Calculated properties

When the (110) surface of Y3Rh2In (P4/mmm) (4.8 Å film) is calculated with DFT-PBEsol, the calculated band gap Eg is 0.00 eV.
When Na2O6TeTi (No. 148) is calculated with HISS, the calculated band gap Eg is 4.50 eV.